| Compound | Symmetry | Functional | Volume [Å³ per atom] |
|---|---|---|---|
| CaAu4Zn2Sn | R-3m | r2SCAN | 20.3 |